Formula, Symmetry, Theory, Remark, Result, expt.
RbMgSb, P4/nmm, PBEsol, -, stiffness matrix element C13 13.07 GPa; stiffness matrix element C33 31.45 GPa; stiffness matrix element C44 9.85 GPa; ν_VRH 0.241; isotropic aggregate V_P 3.250 km/s; transverse sound velocity v_t of the polycrystalline aggregate 1.898 km/s, -
tetragonal Nb-V-Pt compound NbVPt2, P4/mmm, HSE06, -, stiffness matrix element C13 152.9 GPa; stiffness matrix element C33 485.6 GPa; stiffness matrix element C44 161.0 GPa; ν_VRH 0.271; isotropic aggregate V_P 5.526 km/s; transverse sound velocity v_t of the polycrystalline aggregate 3.096 km/s, -
tetragonal copper zinc aluminum selenide (CuZn2AlSe4), I-42m, PBEsol, -, stiffness matrix element C13 57.15 GPa; stiffness matrix element C33 93.63 GPa; stiffness matrix element C44 40.32 GPa; ν_VRH 0.314; isotropic aggregate V_P 4.598 km/s; transverse sound velocity v_t of the polycrystalline aggregate 2.394 km/s, -
tetragonal scandium hafnium vanadium oxide (Sc2HfVO), P4/mmm, PBEsol, not the ground state, stiffness matrix element C13 85.28 GPa; stiffness matrix element C33 198.1 GPa; stiffness matrix element C44 87.08 GPa; largest atomic spin magnetic moment 1.272 μB; ν_VRH 0.266; isotropic aggregate V_P 5.562 km/s, -
tetragonal cadmium lead selenide (CdPbSe2), P4/mmm, vdW-DF2, -, stiffness matrix element C13 21.08 GPa; stiffness matrix element C33 93.06 GPa; stiffness matrix element C44 16.47 GPa; ν_VRH 0.285; isotropic aggregate V_P 3.388 km/s; transverse sound velocity v_t of the polycrystalline aggregate 1.859 km/s, -
tetragonal CsMg4PAs2, P4/mmm, vdW-DF-cx, -, stiffness matrix element C13 12.64 GPa; stiffness matrix element C33 45.66 GPa; stiffness matrix element C44 15.30 GPa; ν_VRH 0.209; isotropic aggregate V_P 4.330 km/s; transverse sound velocity v_t of the polycrystalline aggregate 2.626 km/s, -
rhombohedral Ba-In-Cu compound BaInCu2, R3m, PBEsol, -, "stiffness matrix element C13 29.42 GPa; stiffness matrix element C33 69.56 GPa; stiffness matrix element C44 6.07 GPa; Drude ħω_p (rms average over x, y and z) 4.489 eV; unscreened plasma energy in the basal plane 5.209 eV; intraband plasma energy for polarisation parallel to the c axis 2.486 eV", -
trigonal potassium sodium zinc arsenide (KNaZn2As2), P-3m1, PBEsol, -, stiffness matrix element C13 11.95 GPa; stiffness matrix element C33 35.48 GPa; stiffness matrix element C44 16.05 GPa; ν_VRH 0.220; isotropic aggregate V_P 4.201 km/s; transverse sound velocity v_t of the polycrystalline aggregate 2.519 km/s, -
K5H4F, R-3m, PBEsol, -, stiffness matrix element C13 10.15 GPa; stiffness matrix element C33 31.89 GPa; stiffness matrix element C44 13.41 GPa; ν_VRH 0.214; isotropic aggregate V_P 4.440 km/s; transverse sound velocity v_t of the polycrystalline aggregate 2.678 km/s, -
tetragonal Ba-Sr-Ga compound BaSr2Ga, P4/mmm, PBEsol, -, "stiffness matrix element C13 9.52 GPa; stiffness matrix element C33 26.76 GPa; stiffness matrix element C44 10.82 GPa; Drude ħω_p (rms average over x, y and z) 2.838 eV; unscreened plasma energy in the basal plane 3.140 eV; intraband plasma energy for polarisation parallel to the c axis 2.109 eV", -
tetragonal zinc indium tin phosphide (ZnIn2SnP4), I-42m, LDA, -, stiffness matrix element C13 57.06 GPa; stiffness matrix element C33 109.7 GPa; stiffness matrix element C44 50.98 GPa; ν_VRH 0.278; isotropic aggregate V_P 5.110 km/s; transverse sound velocity v_t of the polycrystalline aggregate 2.834 km/s, -
tetragonal Ir-Cu compound IrCu, P4/nmm, PBEsol, -, "stiffness matrix element C13 199.6 GPa; stiffness matrix element C33 263.8 GPa; stiffness matrix element C44 150.9 GPa; Drude ħω_p (rms average over x, y and z) 4.896 eV; unscreened plasma energy in the basal plane 4.811 eV; intraband plasma energy for polarisation parallel to the c axis 5.060 eV", -
tetragonal B7NP6, I-4m2, PBEsol, -, "stiffness matrix element C13 91.22 GPa; stiffness matrix element C33 370.6 GPa; stiffness matrix element C44 117.5 GPa; ν_VRH 0.196; hardness (Vickers, empirical estimate) 21.02 GPa; isotropic aggregate V_P 10.98 km/s", -
CdNbPd2, P4/mmm, PBEsol, -, stiffness matrix element C13 134.5 GPa; stiffness matrix element C33 231.9 GPa; stiffness matrix element C44 88.65 GPa; ν_VRH 0.323; isotropic aggregate V_P 4.905 km/s; transverse sound velocity v_t of the polycrystalline aggregate 2.509 km/s, -
LiSbSe2, R-3m, PBEsol, -, stiffness matrix element C13 25.25 GPa; stiffness matrix element C33 61.67 GPa; stiffness matrix element C44 24.50 GPa; ν_VRH 0.246; isotropic aggregate V_P 3.849 km/s; transverse sound velocity v_t of the polycrystalline aggregate 2.232 km/s, -
hexagonal lithium cadmium phosphide (LiCdP), P63mc, PBEsol, -, stiffness matrix element C13 29.47 GPa; stiffness matrix element C33 92.78 GPa; stiffness matrix element C44 27.33 GPa; ν_VRH 0.272; isotropic aggregate V_P 4.660 km/s; transverse sound velocity v_t of the polycrystalline aggregate 2.610 km/s, -
KBeAs, P-6m2, HSE06, -, stiffness matrix element C13 6.49 GPa; stiffness matrix element C33 69.06 GPa; stiffness matrix element C44 17.91 GPa; ν_VRH 0.199; isotropic aggregate V_P 5.337 km/s; transverse sound velocity v_t of the polycrystalline aggregate 3.272 km/s, -
rhombohedral cadmium zinc telluride (CdZn6Te7), R3m, PBEsol, -, stiffness matrix element C13 28.99 GPa; stiffness matrix element C33 90.38 GPa; stiffness matrix element C44 19.15 GPa; ν_VRH 0.303; isotropic aggregate V_P 3.677 km/s; transverse sound velocity v_t of the polycrystalline aggregate 1.956 km/s, -
AgCuFe2O4, P-6m2, PBEsol, -, stiffness matrix element C13 123.7 GPa; stiffness matrix element C44 28.28 GPa; largest atomic spin magnetic moment 0.980 μB; ν_VRH 0.434, -
rhombohedral lithium silver bromide (Li4AgBr5), R3m, PBEsol, -, stiffness matrix element C13 16.93 GPa; stiffness matrix element C33 34.21 GPa; stiffness matrix element C44 5.05 GPa; ν_VRH 0.386; isotropic aggregate V_P 2.888 km/s; transverse sound velocity v_t of the polycrystalline aggregate 1.244 km/s, -
rhombohedral Ba-Pt-Zn compound BaPtZn2, R-3m, PBEsol, -, stiffness matrix element C13 26.86 GPa; stiffness matrix element C33 82.67 GPa; stiffness matrix element C44 10.83 GPa; ν_VRH 0.367; isotropic aggregate V_P 3.216 km/s; transverse sound velocity v_t of the polycrystalline aggregate 1.474 km/s, -
tetragonal magnesium cadmium selenide (MgCd4Se5), I-4m2, BEEF-vdW, -, stiffness matrix element C13 36.58 GPa; stiffness matrix element C33 52.57 GPa; stiffness matrix element C44 20.81 GPa; ν_VRH 0.346; isotropic aggregate V_P 3.568 km/s; transverse sound velocity v_t of the polycrystalline aggregate 1.731 km/s, -
tetragonal Au-Cu-Zn compound AuCu2Zn, I-4m2, PBEsol, -, "stiffness matrix element C13 141.4 GPa; stiffness matrix element C33 187.5 GPa; stiffness matrix element C44 59.43 GPa; Drude ħω_p (rms average over x, y and z) 8.526 eV; unscreened plasma energy in the basal plane 8.221 eV; intraband plasma energy for polarisation parallel to the c axis 9.106 eV", -
GaP, I4mm, PBEsol, -, stiffness matrix element C13 47.11 GPa; stiffness matrix element C33 125.8 GPa; stiffness matrix element C44 32.92 GPa; ν_VRH 0.308; isotropic aggregate V_P 5.443 km/s; transverse sound velocity v_t of the polycrystalline aggregate 2.867 km/s, "GaP (F-43m): Poisson's ratio 0.31 (single crystal), longitudinal speed of sound 6.32 km/s (298 K), transverse speed of sound 3.75 km/s"